Q: What does r2SCAN meta-GGA give for LaMnO3 (Pm-3m) (at 12 GPa)?
A: The density of states within about 0.2 eV of the Fermi level is 0.134 states/eV per atom, the spin polarisation near the Fermi level is 39.17 % and the largest spin moment on one atom is 3.659 μB.
In the lab, LaMnO3 (orthorhombic, Pnma) at ambient pressure shows an ordered moment of 3.7 μB (for Mn, 4.2 K).